First-principles data

formula & space group & case & functional & remark & result \\
\hline
CoFe & P21/m & (010) surface, 11.8 Å film & LDA & doubtful: it includes the strain energy of another functional's geometry & specific surface energy 2.89 J/m2 \\
SnSi$_2$Ge$_3$ & Cmc2$_1$ & - & PBE & - & G$_{VRH}$ 45.26 GPa; VRH Young's modulus 109.7 GPa; maximum zone-centre phonon frequency ω$_{max}$ of the modelled cell 388.5 cm⁻¹; ΔH$_{mix}$ relative to SiGe (P63mc) and SnGe (P63mc) 11.07 meV atom⁻¹; ν$_H$ 0.212; Vickers hardness (empirical model) 6.834 GPa \\
InAlN2 & P3m1 & (11-20) surface, 8.3 Å film & PBEsol & - & E$_{vac}$ − E$_{CBM}$ 4.33 eV \\
Ca$_4$PAsI$_2$ (010) & C2/m & 8.7 Å thin film & LDA & - & ionization potential (IP) 3.70 eV \\
BAlN2 & Pmn21 & - & PBEsol & - & formation energy per atom -1.15 eV per atom \\
FeTeS (100) & Pmn2$_1$ & 3.6 Å thin film & PET-OMat-S (machine-learned potential) & - & specific surface energy 0.58 J/m2 \\
La$_2$O$_2$Se & P$\bar{3}$m1 & substitutional S on the Se site (SSe), sublattice concentration 1/6 & PBEsol & - & substitution energy -0.34 eV \\
CoPt$_3$Ge$_2$Si$_2$ & Pm & - & PBE & - & electronic DOS in a window of about ±0.4 eV centered on the Fermi energy 0.279 states/eV per atom \\
NbZrCN (110) & P4/mmm & 4.5 Å thin film & PBE & - & work function φ 2.72 eV \\
MoSi2-type Ti2Zn & I4/mmm & (110) surface, 4.3 Å film & RPBE & doubtful: it includes the strain energy of another functional's geometry & specific surface energy 1.92 J/m2 \\
MgHgS$_2$ & P$\bar{4}$m2 & - & PBEsol & - & conduction-band effective mass 0.15 m₀ \\
corundum (Al$_2$O$_3$) & - & (0001) slab, 4.4 Å thin film & PBE & - & ionization potential (IP) 5.54 eV \\
TaNbN (11$\bar{2}$0) & P3m1 & 4.6 Å thin film & PBEsol & - & nearest-neighbor distance averaged over all atoms 2.056 Å; extent of the slab's atomic coordinates along the surface normal 2.990 Å; shortest interatomic contact 2.008 Å \\
GaAl3N4 & P-43m & O substituting for N, 1 in 16 & revTPSS & doubtful: it includes the strain energy of another functional's geometry & substitution energy -0.72 eV \\
InGaN$_2$ & P3m1 & - & LDA & - & atomic volume 13.0 Å^3/atom \\
TaMoS$_2$Se$_2$ & P3m1 & substitutional Nb on the Ta site (NbTa), sublattice concentration 1/4 & LDA & doubtful & electronic DOS in a window of about ±0.4 eV centered on the Fermi energy 0.364 states/eV per atom \\